Calculated properties

HSE predicts that Ga-doped tetragonal (P42/nmc) Hf$_{0.5}$Zr$_{0.5}$O$_{2}$ with Ga on 18.8% of cation sites and compensating vacancies on 4.69% of O sites (stress-free, one quasi-random Hf13Zr13Ga6O61 cell) (remark: the same calculation in r2SCAN+rVV10 missed its lab check; the tetragonal cell is distorted, and is tetragonal only on average) has a mean static permittivity (at fixed strain) of 24.5, a lowest principal static permittivity (at fixed strain) of 18.5, a middle principal static permittivity (at fixed strain) of 25.4 and a highest principal static permittivity (at fixed strain) of 29.8.
DFT-LDA gives the tetragonal P42/nmc phase of ZrO$_{2}$ with Al (6.25% of cation sites) and Y (6.25% of cation sites), charge-balanced by vacancies on 3.12% of the O sublattice (stress-free, one quasi-random Zr28Al2Y2O62 cell) (remark: the same calculation in r2SCAN+rVV10 missed its lab check) a mean static permittivity (at fixed strain) of 31.9, a lowest principal static permittivity (at fixed strain) of 28.6, a middle principal static permittivity (at fixed strain) of 31.0 and a highest principal static permittivity (at fixed strain) of 36.0.
r2SCAN+rVV10 gives the tetragonal P42/nmc phase of HfO$_{2}$ with Y (6.25% of cation sites) and Si (3.12% of cation sites), charge-balanced by vacancies on 1.56% of the O sublattice (stress-free, one quasi-random Hf29Y2SiO63 cell) (remark: this method missed its lab check) a mean static permittivity (at fixed strain) of 38.6, a lowest principal static permittivity (at fixed strain) of 21.0, a middle principal static permittivity (at fixed strain) of 40.9 and a highest principal static permittivity (at fixed strain) of 53.9.
GGA-PBEsol gives tetragonal (P42/nmc) HfO$_{2}$ co-doped with 12.5 at.% La and 12.5 at.% Nb (cation basis) (stress-free, one quasi-random Hf24La4Nb4O64 cell) (remark: the same calculation in r2SCAN+rVV10 missed its lab check; the tetragonal cell is distorted, and is tetragonal only on average) a mean static permittivity (at fixed strain) of 42.3, a lowest principal static permittivity (at fixed strain) of 26.9, a middle principal static permittivity (at fixed strain) of 45.8 and a highest principal static permittivity (at fixed strain) of 54.3.
r²SCAN gives Gd-doped tetragonal (P42/nmc) ZrO$_{2}$ with Gd on 6.25% of cation sites and compensating vacancies on 1.56% of O sites (clamped to the polar phase's (111) plane at -3% biaxial strain, in its own lowest orientation, one quasi-random Zr30Gd2O63 cell) (remark: the same calculation in r2SCAN+rVV10 missed its lab check; the tetragonal cell is distorted, and is tetragonal only on average) a mean static permittivity (at fixed strain) of 24.5, a static permittivity normal to the film (at fixed strain, with its fourfold axis at about 55° to the film's normal) of 21.4, a lowest principal static permittivity (at fixed strain) of 17.6, a middle principal static permittivity (at fixed strain) of 23.4 and a highest principal static permittivity (at fixed strain) of 32.5.
GGA-PBEsol gives In-doped tetragonal (P42/nmc) Hf$_{0.5}$Zr$_{0.5}$O$_{2}$ with In on 18.8% of cation sites and compensating vacancies on 4.69% of O sites (stress-free, one quasi-random Hf13Zr13In6O61 cell) (remark: the same calculation in r2SCAN+rVV10 missed its lab check; the tetragonal cell is distorted, and is tetragonal only on average; nearer to cubic than to tetragonal) a mean static permittivity (at fixed strain) of 29.7, a lowest principal static permittivity (at fixed strain) of 25.1, a middle principal static permittivity (at fixed strain) of 31.4 and a highest principal static permittivity (at fixed strain) of 32.6.
r²SCAN predicts that P42/nmc HfO$_{2}$ with 6.25 cation% Si layered plane by plane into adjacent cation planes normal to the polar phase's c-axis (stress-free, Hf30Si2O64 cell) (remark: the same calculation in r2SCAN+rVV10 missed its lab check; the tetragonal cell is distorted, and is tetragonal only on average; the cell is held, and may deform if free; linear only in small fields) has a mean static permittivity (at fixed strain) of 38.0, a lowest principal static permittivity (at fixed strain) of 19.0, a middle principal static permittivity (at fixed strain) of 40.7 and a highest principal static permittivity (at fixed strain) of 54.1.
r2SCAN+rVV10 predicts that Al/Nb co-substituted Pca2₁ HfO$_{2}$ (Al on 6.25% of cation sites, Nb on 6.25% of cation sites) (stress-free, one quasi-random Hf28Al2Nb2O64 cell) has a mean static permittivity (at fixed strain) of 22.2, a static permittivity along the long axis a (at fixed strain) of 18.9, a static permittivity along b (at fixed strain) of 24.2 and a static permittivity along the polar axis c (at fixed strain) of 23.6.
r2SCAN+rVV10 with PBEsol's Born charges and ε∞ predicts that Hf-doped rutile TiO$_{2}$ (1 Hf replacing Ti in 8 formula units) ((001) film at 0% biaxial strain, space group C2/m, the ideal rutile cell's axes a ≤ b, single domain at 0 K and fixed strain) (remark: this method missed its lab check; undoped rutile TiO2 comes out much too soft) has a mean static permittivity of 199, a static permittivity normal to the film of 246, a static permittivity along a of 176, a static permittivity along b of 176 and a static permittivity along c of 246.
DFT-LDA predicts that a NaCl-type MgO–CaO superlattice with (001) orientation (1 and 1 cation planes in turn, stress-free, space group P4/mmm, pseudocubic axes a ≤ b, single domain at 0 K and fixed strain) (remark: not checked against measurements; r2SCAN+rVV10 misses the rise in permittivity seen in real (Be,Mg)O films) has a mean static permittivity of 31.6, a static permittivity normal to the layers of 36.6, a static permittivity along a of 29.1, a static permittivity along b of 29.1 and a static permittivity along c of 36.6.
DFT-LDA predicts that polar orthorhombic (Pca21) Hf$_{0.5}$Zr$_{0.5}$O$_{2}$ with Sc on 6.25% of the cation sites and compensating vacancies on 1.56% of the O sites ((111) film at 0% biaxial strain, one quasi-random Hf15Zr15Sc2O63 cell) (remark: not checked against measurements) has a mean static permittivity (at fixed strain) of 22.7, a static permittivity normal to the film (at fixed strain) of 22.4, a mean optical permittivity of 5.28, a static permittivity along the long axis a (at fixed strain) of 19.9, a static permittivity along b (at fixed strain) of 24.2 and a static permittivity along the polar axis c (at fixed strain) of 23.9.
r²SCAN predicts that the monoclinic P21/c polymorph of ZrO$_{2}$ doped with aluminum (12.5% of metal sites, each cation plane normal to the polar phase's b axis filled before the adjacent one is started) and compensated by oxygen vacancies (3.12% of oxygen sites) (stress-free, Zr28Al4O62 cell) (remark: the monoclinic phase is strongly distorted) has a mean static permittivity (at fixed strain) of 18.7, a lowest principal static permittivity (at fixed strain) of 16.2, a middle principal static permittivity (at fixed strain) of 18.9 and a highest principal static permittivity (at fixed strain) of 21.0.
GGA-PBEsol gives perovskite-phase KTaO$_{3}$ ((001) film at +2% biaxial strain, space group Amm2, pseudocubic axes a ≤ b, single domain at 0 K and fixed strain) (remark: the same calculation in r2SCAN+rVV10 missed its lab check; the cell is polar, so this may be a frozen ferroelectric's response; the soft mode is very sensitive to the pseudopotentials) a mean static permittivity of 43.1, a static permittivity normal to the film of 52.2, a static permittivity along a of 38.5, a static permittivity along b of 38.6 and a static permittivity along c of 52.2.
GGA-PBEsol predicts that tetragonal (P42/nmc) HfO2 with Ce on 12.5% of the cation sites, with the dopants clustered on neighbouring sites (stress-free, Hf28Ce4O64 cell) (remark: the same calculation in r2SCAN+rVV10 missed its lab check; the tetragonal cell is distorted, and is tetragonal only on average; the cell is held, and may deform if free; functionals disagree widely) has a mean static permittivity (at fixed strain) of 83.9, a lowest principal static permittivity (at fixed strain) of 21.4, a middle principal static permittivity (at fixed strain) of 81.2 and a highest principal static permittivity (at fixed strain) of 149.1.
DFT-LDA gives polar orthorhombic (Pca21) ZrO$_{2}$ with Al on 6.25% of the cation sites and compensating vacancies on 1.56% of the O sites ((001) film at 0% biaxial strain, one quasi-random Zr30Al2O63 cell) (remark: not checked against measurements) a mean static permittivity (at fixed strain) of 28.3, a static permittivity normal to the film (at fixed strain) of 35.9, a mean optical permittivity of 5.37, a static permittivity along the long axis a (at fixed strain) of 21.4, a static permittivity along b (at fixed strain) of 27.7 and a static permittivity along the polar axis c (at fixed strain) of 35.9.
r2SCAN+rVV10 gives ZrO$_{2}$ in the tetragonal P42/nmc phase (clamped to the polar phase's (001) plane at -2% biaxial strain, in its own lowest orientation) (remark: this method missed its lab check) a mean static permittivity (at fixed strain) of 38.5, a static permittivity normal to the film (at fixed strain, with its fourfold axis in the film's plane) of 52.7, a lowest principal static permittivity (at fixed strain) of 18.3, a middle principal static permittivity (at fixed strain) of 44.5 and a highest principal static permittivity (at fixed strain) of 52.7.
GGA-PBEsol predicts that polar orthorhombic (Pca21) HfO2 with Sc on 6.25% of the cation sites and compensating vacancies on 1.56% of the O sites ((111) film at -1% biaxial strain, one quasi-random Hf30Sc2O63 cell) (remark: not checked against measurements) has a mean static permittivity (at fixed strain) of 21.4, a static permittivity normal to the film (at fixed strain) of 21.9, a mean optical permittivity of 5.10, a static permittivity along the long axis a (at fixed strain) of 19.2, a static permittivity along b (at fixed strain) of 23.0 and a static permittivity along the polar axis c (at fixed strain) of 22.0.
r2SCAN+rVV10 gives polar orthorhombic (Pca21) HfO$_{2}$ with In on 6.25% of the cation sites and compensating vacancies on 1.56% of the O sites ((111) film at -2% biaxial strain, one quasi-random Hf30In2O63 cell) (remark: not checked against measurements) a mean static permittivity (at fixed strain) of 19.8, a static permittivity normal to the film (at fixed strain) of 21.1, a mean optical permittivity of 4.70, a static permittivity along the long axis a (at fixed strain) of 17.5, a static permittivity along b (at fixed strain) of 20.8 and a static permittivity along the polar axis c (at fixed strain) of 21.1.
r2SCAN+rVV10 predicts that Ba/Ta co-substituted Pca2₁ Hf$_{0.5}$Zr$_{0.5}$O$_{2}$ (Ba on 6.25% of cation sites, Ta on 12.5% of cation sites) (stress-free, one quasi-random Hf13Zr13Ta4Ba2O64 cell) has a mean static permittivity (at fixed strain) of 25.4, a static permittivity along the long axis a (at fixed strain) of 22.6, a static permittivity along b (at fixed strain) of 27.7 and a static permittivity along the polar axis c (at fixed strain) of 25.9.
GGA-PBEsol gives HfO$_{2}$ in the tetragonal P42/nmc phase (clamped to the polar phase's (111) plane at 0% biaxial strain, in its own lowest orientation) (remark: the same calculation in r2SCAN+rVV10 missed its lab check; functionals disagree widely) a mean static permittivity (at fixed strain) of 87.6, a static permittivity normal to the film (at fixed strain, with its fourfold axis at about 55° to the film's normal) of 103.1, a lowest principal static permittivity (at fixed strain) of 17.9, a middle principal static permittivity (at fixed strain) of 96.1 and a highest principal static permittivity (at fixed strain) of 148.7.
r²SCAN gives gadolinium and germanium co-doped monoclinic Hf$_{0.5}$Zr$_{0.5}$O$_{2}$ (P21/c) on 12.5% and 6.25% of cation sites respectively, with 3.12% of O sites vacant for charge compensation (stress-free, one quasi-random Hf13Zr13Gd4Ge2O62 cell) (remark: the cell is held, and may deform if free) a mean static permittivity (at fixed strain) of 18.7, a lowest principal static permittivity (at fixed strain) of 16.1, a middle principal static permittivity (at fixed strain) of 19.3 and a highest principal static permittivity (at fixed strain) of 20.8.
GGA-PBEsol gives a CaTiO$_{3}$-based perovskite alloy with 1 Y on the Ca sublattice and 1 Al on the Ti sublattice per 8 formula units (one quasi-random cell, stress-free, space group P1, pseudocubic axes a ≤ b ≤ c, single domain at 0 K and fixed strain) (remark: the same calculation in r2SCAN+rVV10 missed its lab check; the cell is polar, so this may be a frozen ferroelectric's response; r2SCAN+rVV10 overestimates undoped CaTiO3's permittivity) a mean static permittivity of 134, a static permittivity along a of 171, a static permittivity along b of 126 and a static permittivity along c of 106.
GGA-PBEsol gives tetragonal (P42/nmc) Hf0.5Zr0.5O2 with Y on 6.25% of the cation sites and Ta on 6.25% of the cation sites (clamped to the polar phase's (001) plane at 0% biaxial strain, in its own lowest orientation, one quasi-random Hf14Zr14Y2Ta2O64 cell) (remark: the same calculation in r2SCAN+rVV10 missed its lab check; linear only in small fields) a mean static permittivity (at fixed strain) of 70.2, a static permittivity normal to the film (at fixed strain, with its fourfold axis in the film's plane) of 104.7, a lowest principal static permittivity (at fixed strain) of 20.6, a middle principal static permittivity (at fixed strain) of 78.6 and a highest principal static permittivity (at fixed strain) of 111.4.
HSE predicts that tetragonal (P42/nmc) ZrO2 with Ti on 3.12% of the cation sites (stress-free, one quasi-random Zr31TiO64 cell) (remark: the same calculation in r2SCAN+rVV10 missed its lab check) has a mean static permittivity (at fixed strain) of 50.8, a lowest principal static permittivity (at fixed strain) of 18.7, a middle principal static permittivity (at fixed strain) of 66.9 and a highest principal static permittivity (at fixed strain) of 66.9.
r²SCAN predicts that orthorhombic (oIII, Pca2_1) Hf$_{0.5}$Zr$_{0.5}$O$_{2}$ with 1.56% of its oxygen sites left vacant without charge compensation ((111) film at +2% biaxial strain, one quasi-random Hf16Zr16O63 cell) (remark: not checked against measurements) has a mean static permittivity (at fixed strain) of 26.4, a static permittivity normal to the film (at fixed strain) of 24.9, a mean optical permittivity of 5.05, a static permittivity along the long axis a (at fixed strain) of 21.9, a static permittivity along b (at fixed strain) of 28.8 and a static permittivity along the polar axis c (at fixed strain) of 28.5.
DFT-LDA gives monoclinic HfO$_{2}$ (P21/c) alloyed with Sc and Nb at 12.5% and 12.5% of the metal sites, respectively (stress-free, one quasi-random Hf24Sc4Nb4O64 cell) a mean static permittivity (at fixed strain) of 19.1, a lowest principal static permittivity (at fixed strain) of 15.4, a middle principal static permittivity (at fixed strain) of 19.9 and a highest principal static permittivity (at fixed strain) of 22.0.
r2SCAN+rVV10 with PBEsol's Born charges and ε∞ predicts that a (001) TiO$_{2}$/ZrO$_{2}$ SL (anatase) (3 and 1 cation planes in turn, stress-free, space group C2, the ideal anatase cell's axes a ≤ b, single domain at 0 K and fixed strain) (remark: this method missed its lab check; the cell is polar, so this may be a frozen ferroelectric's response; its symmetry isn't settled) has a mean static permittivity of 46.7, a static permittivity normal to the layers of 23.8, a static permittivity along a of 58.0, a static permittivity along b of 58.0 and a static permittivity along c of 23.9.
r2SCAN+rVV10 with PBEsol's Born charges and ε∞ gives Ruddlesden-Popper Sr2HfO4 ((001) film at +2% biaxial strain, space group P42/ncm, the ideal Ruddlesden-Popper cell's axes a ≤ b, single domain at 0 K and fixed strain) (remark: not checked against measurements) a mean static permittivity of 20.7, a static permittivity normal to the film of 12.8, a static permittivity along a of 24.7, a static permittivity along b of 24.7 and a static permittivity along c of 12.8.
GGA-PBEsol gives monoclinic HfO$_{2}$ (P21/c) alloyed with La and Nb at 3.12% and 3.12% of the metal sites, respectively (stress-free, one quasi-random Hf30LaNbO64 cell) a mean static permittivity (at fixed strain) of 19.1, a lowest principal static permittivity (at fixed strain) of 15.5, a middle principal static permittivity (at fixed strain) of 19.9 and a highest principal static permittivity (at fixed strain) of 22.0.
HSE gives Y,F-codoped t-HfO$_{2}$ (P42/nmc) with 6.25% Y on the cation sublattice and 3.12% F on the anion sublattice (stress-free, one quasi-random Hf30Y2O62F2 cell) (remark: the same calculation in r2SCAN+rVV10 missed its lab check; the tetragonal cell is distorted, and is tetragonal only on average; the cell is held, and may deform if free) a mean static permittivity (at fixed strain) of 30.8, a lowest principal static permittivity (at fixed strain) of 19.4, a middle principal static permittivity (at fixed strain) of 32.8 and a highest principal static permittivity (at fixed strain) of 40.2.
GGA-PBEsol gives monoclinic (P21/c) Hf0.5Zr0.5O2 with Y on 6.25% of the cation sites and compensating vacancies on 1.56% of the O sites (clamped to the polar phase's (001) plane at -2% biaxial strain, in its own lowest orientation, one quasi-random Hf15Zr15Y2O63 cell) (remark: not checked against measurements) a mean static permittivity (at fixed strain) of 18.1, a static permittivity normal to the film (at fixed strain, with its long axis along the film's normal and its twofold axis in the film's plane) of 15.8, a mean optical permittivity of 5.07, a lowest principal static permittivity (at fixed strain) of 15.5, a middle principal static permittivity (at fixed strain) of 18.9 and a highest principal static permittivity (at fixed strain) of 19.8.
r²SCAN gives monoclinic HfO$_{2}$ (P21/c) alloyed with Gd and Ta at 12.5% and 12.5% of the metal sites, respectively (stress-free, one quasi-random Hf24Gd4Ta4O64 cell) a mean static permittivity (at fixed strain) of 19.2, a lowest principal static permittivity (at fixed strain) of 15.5, a middle principal static permittivity (at fixed strain) of 20.0 and a highest principal static permittivity (at fixed strain) of 22.1.